Calculated properties

compound, symmetry, system, theory, remark, result
Ta2Sn2SSe7, P3m1, +1.6% biaxial strain in the (0001) plane, r2SCAN+D3(BJ), -, lattice parameter a 3.706 Å; c 24.57 Å; ρ_calc 6.728 g cm⁻³; average nearest-neighbor distance 2.641 Å; shortest bond length from Se to its first coordination sphere 2.635 Å; distance from selenium to the furthest atom in its first coordination sphere 2.681 Å
Zn3HgS3Se, P3m1, -, Stillinger-Weber (force field), -, elastic tensor component C44 24.18 GPa; polycrystalline Poisson's ratio ν (Hill average) 0.355; longitudinal wave velocity of the polycrystalline aggregate 4.522 km s⁻¹; transverse wave speed c_T in a polycrystalline solid 2.146 km s⁻¹; elastic-constant Debye temperature T_D 257.8 K
Sn2CaBaO6, P4/mmm, -, PBEsol+D3, -, cell volume per atom 13.3 Å^3/atom
ScSb3Se6, R3m, R3m order with 17% unlike pairs, rev-vdW-DF2, -, cell volume per atom 26.4 Å^3/atom
Mn4VFeSn2N2, I4/mmm, on the lattice of Mn4VFeGe2N2, TASK, doubtful, mean density of states in a window of roughly ±0.2 eV centred on E_F 0.614 states/eV per atom; degree of spin polarisation around E_F -57.00 %; maximum site-projected spin moment 2.957 μ_B
ZnHgSSe, P63mc, -, DFT-r2SCAN, -, orientationally averaged effective hole mass (harmonic average) 0.198 m0
MnSrSb2, P4/nmm, "+1.5% biaxial strain in the (001) plane, other dimensions held", DFT (LDA), -, total magnetic moment per atom 0.00 μB per atom
Ti6CoBi, Pm-3, at 6 GPa, HSEsol+SOC, -, mean density of states in a window of roughly ±0.2 eV centred on E_F 0.473 states/eV per atom
Sb2InSn, P4/mmm, -, HISS, -, frequency of the lowest Γ-point optical mode (negative values denote imaginary frequencies) 27.66 cm⁻¹
CoAg2Cu2, I4/mmm, -, DFT-r2SCAN, -, B_0 130 GPa
Zr2PtS6, P-31m, +1% biaxial strain in the (0001) plane, HSE06+D3, -, theoretical band-gap energy 2.13 eV
Pb2Cd3SnS6, P3m1, -, M06-SX, -, theoretical band-gap energy 1.01 eV
FeSbTe, P21/c, +2.25% uniaxial strain along [100], DFT-PBEsol, -, "orientationally averaged effective hole mass (harmonic average) 0.625 m0; strain energy 6.023 meV per atom; σ (uniaxial, tension positive) 4.342 GPa"
ordered Hf1.5Zr0.5C, C2/m, -, DFT-PBEsol, -, mean density of states in a window of roughly ±0.4 eV centred on E_F 0.531 states/eV per atom; energy relative to the ordered R-3m structure 0.284 meV per atom
C12H16CdN2O8, C2/m, at 6 GPa, HSE06+D3(BJ), -, theoretical band-gap energy 4.35 eV
TlIF6, R-3m, on the lattice of CsIF6, DFT (LDA), -, conduction-band effective mass 1.28 m0
ZnAl2SnN4, P1, -, DFT-r2SCAN, doubtful, orientationally averaged effective hole mass (harmonic average) 1.072 m0
CoNbSi, R-3m, -, DFT-PBEsol, -, ΔE_f -0.23 eV atom⁻¹
W5Sb4, I4/m, -, DFT-r2SCAN, -, ΔE_f 0.34 eV atom⁻¹
Mg2Ca6CN, P4/mmm, at 2 GPa, DFT-PBEsol, -, theoretical band-gap energy 0.00 eV
monoclinic HfO2, -, +4.5% shear strain between [010] and [001], rSCAN, -, conduction-band effective mass 1.51 m0
NiFe3, P2/m, -, DFT-PBEsol, -, shortest bond length from Ni to its first coordination sphere 2.423 Å; distance from nickel to the furthest atom in its first coordination sphere 2.443 Å
FeBe5, F-43m, spins ferromagnetic, mTASK, -, mean density of states in a window of roughly ±0.4 eV centred on E_F 0.361 states/eV per atom; degree of spin polarisation around E_F -68.19 %; maximum site-projected spin moment 2.386 μ_B
Al5Co, P-62m, -, DFT-PBEsol, -, cell volume per atom 14.3 Å^3/atom